[HSE06 ΔSCF] coherently strained Al₀.₂₅Ga₀.₇₅N on GaN(0001), Ga atom (bonded to 3 N at 1.93 to 1.94 Å; 2.0 Å from the defect's centre; 3.6 Å into the GaN from the interface at the Ga face (0001) of GaN) at an N vacancy (charge +1; 4.2 Å into the GaN from the interface at the Ga face (0001) of GaN) in a stack (remark: atoms' shifts narrowly missed their lab check; one small model of the interface; the alloy is an ordered stand-in): Ga 2p CLS vs. the same atom with the defect absent = 0.60 eV
[r²SCAN] platinum dialuminide (Fm3̄m, cubic), cubic fluorite, constant equitriaxial tension of 2 GPa plus stretching along [100], other σ components relaxed, Δσ and Δε taken from the equitriaxial state (remark: past the first instability in r2SCAN): d(Al–Al) (most elongated Al–Al bond, tensile strain ε = 25%) = 3.705 angstrom, d(Al–Al) (most elongated Al–Al bond, tensile strain ε = 27.5%) = 3.779 angstrom, d(Al–Al) (most elongated Al–Al bond, tensile strain ε = 30%) = 3.853 angstrom, d(Al–Al) (most elongated Al–Al bond, tensile strain ε = 32.5%) = 3.927 angstrom, d(Al–Al) (most elongated Al–Al bond, tensile strain ε = 35%) = 4.001 angstrom, d(Al–Al) (most elongated Al–Al bond, tensile strain ε = 37.5%) = 4.075 angstrom
[r2SCAN+rVV10 on rescaled rev-vdW-DF2 geometries] atomic Cl adsorbate on the Si-terminated PtSi (011) facet, in the b < a < c setting, Cl surface density 1.3 atoms/nm², global-minimum site (remark: the same calculation in rev-vdW-DF2 missed its lab check on pure metals): ΔE_ads(Cl) referenced to HCl(g) − ½ H₂(g), exothermic negative = -1.71 eV
[r2SCAN+rVV10] hydroxylated wurtzite ZnO(10-10), with 3.0 terminal OH, 3.0 bridging OH and 3.0 H2O per nm², In atom (in C2H6In; bonded to 2 C, and to 2 O of the surface) of the adsorbed product of the step O-H* + InMe3 → O-InMe2* + CH4, coverage 0.75 per nm² (remark: the product may have lower forms): shortest In–C bond = 2.14 angstrom, longest In-C bond distance = 2.15 angstrom, shortest In–O bond length to the surface = 2.14 angstrom, max. In-O bond length (adsorbate-substrate) = 2.24 angstrom, z − z(top heavy atom of the adsorbate-free surface) = 1.5 angstrom
[rev-vdW-DF2] CH₃CH₂I adsorbed on the Ru(0001) surface precovered with 2.9 × 10^14 PF₃/cm², supercell area of 1.02 nm²: d(I_ads–Ru_surf), shortest = 2.70 angstrom, C–H bond distance in the adsorbate = 1.10 angstrom, intramolecular C–C bond length of the adsorbed species = 1.50 angstrom, C–I bond distance in the adsorbate = 2.26 angstrom
[rev-vdW-DF2] dissociation of adsorbed CH₃NC(CH₂)NCH₂ into adsorbed CH₃NC(CH₂)N and CH₂ on Al/Cu-terminated η2-CuAl(001) (axis setting b < c < a): C–N distance in the transition state, breaking bond = 2.08 angstrom, rigid-slab imaginary frequency at the first-order saddle point, given as a positive number = 454 cm-1, Q_ads^TS (Bader, net) = -2.48 e, ΔE_ZPE‡ for the forward reaction = -0.10 eV
[r2SCAN molecular dynamics] initially bare Al(111), then modified (added F: 29.0 per nm²), recoil ejection of Al from the surface, kick along the outward normal to the Al atom, which has 6 Al-F and 3 Al-Al bonds to the surface and lies 0.98 Å below the highest atom, 0.83 nm² cell at 0 K, one trajectory after a recoil of 22.91 eV: Al restoring force (t = 35.24 fs) = 2.53 eV/Å, Al restoring force (t = 41.44 fs) = 2.37 eV/Å, Al restoring force (t = 49.55 fs) = 1.98 eV/Å, Al restoring force (t = 56.92 fs) = 1.59 eV/Å, Al restoring force (t = 66.52 fs) = 1.22 eV/Å
[HSE06-D3(BJ)//r2SCAN+rVV10] α-cristobalite SiO₂(101) surface with a single-silanol density of 4.9 nm⁻², reaction O-Mn(EtCp)* + H2S → O-Mn(SH)* + EtCpH (co-reactant's ligand exchange; following O-H* + Mn(EtCp)2 → O-Mn(EtCp)* + EtCpH; the grafted Mn is bonded to one O and one OH of the surface), 1.63 nm² supercell (remark: not checked against measurements): adsorption energy before reaction (negative if bound) = -0.56 eV, reaction energy with both reactants and products at infinite separation = 0.17 eV, reaction energy at the most stable site found, from separated reactants to separated products = -0.03 eV, energy of the adsorbed products relative to the separated reactants, before desorption = -0.65 eV, energy cost of desorbing the gaseous product from the surface = 0.82 eV
[r²SCAN] beta-trisilicon tetranitride (P6₃/m, hexagonal), C replacing Si complexed with Ti replacing Si, total spin moment of 0 μB in the 0 charge state and 1 μB in the -1 charge state, with a metastable structure in the -1 charge state (remark: such barriers missed their lab check, and real ones can be far lower): classical barrier for electron capture at charge state 0 (configuration-coordinate diagram) = 0.59 eV, ΔEb for e⁻ capture (Marcus), initial charge state 0 = 0.48 eV, classical h⁺ capture barrier (CCD curve crossing, q_initial = -1) = 2.25 eV, ΔEb for h⁺ capture (Marcus), initial charge state -1 = 2.08 eV
[rev-vdW-DF2] reaction NiCp(NO)* → Ni(cyclo[CCHCHCHCH])(NO)* + H* on Ni-terminated δ-Ni2Si(100) (axes b < a < c) precovered with 2.9 N(CH3)2 per nm², supercell area of 1.05 nm² (remark: this method missed its lab check on clean surfaces' barriers; the surface itself rearranges): energy of the activated complex relative to the reactant in the gas phase = -1.09 eV, ETS(covered) − ETS(clean), both relative to the gas phase = 0.78 eV
[PBE0-D3(BJ) on r2SCAN+rVV10 geometries] amorphous Si4O5N2, reaction Si-N + H2 → Si-H + H-N of one molecule with one Si-N bond, at one 1.8 Å bond picked for a low transition state, with the attacked Si bonded to 3 N and 1 O, and the leaving N to 3 Si at angles of 88° and 129° to the bond (remark: not checked against measurements; a learned potential made the glass): ΔE(free molecule + empty glass → pre-reaction complex) = -0.15 eV
[r2SCAN+rVV10//rev-vdW-DF2] adsorbed I atom on the mixed Al–Rh termination of RhAl(110) in the presence of preadsorbed Cl (6.9 atoms nm⁻²), supercell area of 1.01 nm² (remark: the same calculation in rev-vdW-DF2 missed its lab check on clean surfaces): energy of adsorption (negative = exothermic) = -2.39 eV, weakening of adsorption relative to the clean surface (positive if weaker) = 0.88 eV
[r2SCAN ΔSCF on r2SCAN+rVV10 geometries] clean (111) surface of copper, surface Cu atom (bonded to 9 Cu, and to In of the adsorbate; level with the adsorbate-free surface's top heavy atom; one of 3 alike) beside the adsorbed product of the step InMe3 → InMe2* + Me*, areal coverage of 1.14 per square nanometer (remark: its lab check passed, but had no case like this; the product may have lower forms): Cu 2p3/2 core-level binding energy relative to EF (calibrated against one experimental peak) = 932.74 eV, Cu 2p3/2 relative binding energy (substrate line set to zero) = -0.06 eV, ΔBE_initial(Cu 2p3/2) vs. substrate peak = -0.08 eV, final-state term of ΔEB(Cu 2p3/2) relative to the substrate peak = 0.02 eV
[r2SCAN+rVV10] free-standing (101) slab of polar orthorhombic (Pca21) Hf₀.₅Zr₀.₅O₂ with 8 cation layers, P ∥ c, alternating Hf/Zr planes, 1 NH₃(ads)/37 Å² on each face (remark: not checked against measurements; it may have no barrier to the lower form; sensitive to the arrangement of H; only metastable): E_vac(P+ face) − E_vac(P− face) = -1.88 eV
[r2SCAN ΔSCF] Ga₂O₃ with an amorphous structure, Ga atom (with a share of the trapped electrons; neighbours O at 1.89, 1.92 and 2.08 Å; nearest metal Ga at 2.54 Å; 1.28 Å from the defect) at an O vacancy with one H 2.9 Å away (charge -1; as H on metal; the missing O was bonded to 3 Ga; the metals nearest to the vacant site are Ga at 1.3 Å, Ga at 1.6 Å, Ga at 2.6 Å, Ga at 3.5 Å and Ga at 3.5 Å) (remark: not checked against measurements; a learned potential made the glass; metals trap two of the electrons; without the cell's charged background, about 0.2 eV higher per unit of positive charge): Ga 2p core-level shift (CLS) from the mean Ga binding energy in the pristine film = -0.40 eV
[GGA-PBEsol] isolated Sn adatom on Hf(0001): distance to the closest Hf atom at the transition state for the easiest surface hop = 2.88 angstrom, height above the topmost atom of the clean surface at the saddle point of the lowest-barrier hop = 2.29 angstrom, magnitude of the adatom's Hirshfeld magnetic moment (spin only) at the easiest hop's transition state = 0.00 μB